DFT (r2SCAN) run on HgZnSe₂ (space group Cm) finished: mean interatomic distance between zinc and its 4 nearest neighbouring atoms = 2.466 Å